First-principles data

ZrTi2Pt9 in P4/mmm, neutral Pt-on-Ti antisite, calculated in a cell of 24 atoms by DFT-HSE06 (remark: doubtful: the average over energy may be far from the value at the Fermi level itself, and can even change the other way) -> average DOS within approximately ±0.4 eV of the Fermi level 0.371 states/eV per atom
VWRh6 in P-6m2, neutral N interstitial defect, calculated in a cell of 24 atoms by HSE12s -> average DOS within approximately ±0.4 eV of the Fermi level 0.567 states/eV per atom
Co2HfSi2 in I4/mmm, Ir dopant on a Hf site, 20% Ir doping by DFT-r2SCAN -> average DOS within approximately ±0.4 eV of the Fermi level 0.500 states/eV per atom
Zr2VCN2 in P3m1 by PBEsol+SOC -> average DOS within approximately ±0.4 eV of the Fermi level 0.435 states/eV per atom
HfIrIn in P-62m by r²SCAN+SOC -> average DOS within approximately ±0.4 eV of the Fermi level 0.344 states/eV per atom
MgHfAl2 in P4/mmm, neutral Mg-on-Hf antisite, calculated in a cell of 32 atoms by HSE03 -> average DOS within approximately ±0.4 eV of the Fermi level 0.298 states/eV per atom
ordered Ge0.0625Si0.9375 in R3, neutral Si vacancy defect (site 6 of 7), calculated in a cell of 32 atoms by DFT-HSE06 -> average DOS within approximately ±0.4 eV of the Fermi level 0.142 states/eV per atom
Ca2ZnSn in P4/mmm, neutral Ca-on-Sn antisite, calculated in a cell of 32 atoms by DFT-r2SCAN -> average DOS within approximately ±0.4 eV of the Fermi level 0.406 states/eV per atom